DFT results

Compound & Space group & Theory & Result \\
\hline
YCr2O6 & P-31m & r2SCAN+U & site-resolved magnetic moment (Cr) 1.60 μ_B; site-resolved magnetic moment (O) -0.14 μ_B \\
Mg3Rh & P63cm & DFT-r2SCAN & heat of formation -0.34 eV per atom \\